DFT results

[r2SCAN] bcc W, +2% biaxial strain in the (111) plane: basal-plane ρλ = 9.320 10⁻¹⁶ Ω m², (ρλ)_c = 9.135 10⁻¹⁶ Ω m², total energy per atom referenced to zero strain = 20.34 meV per atom, mean in-plane stress σ∥ (positive = tensile) = 10.31 GPa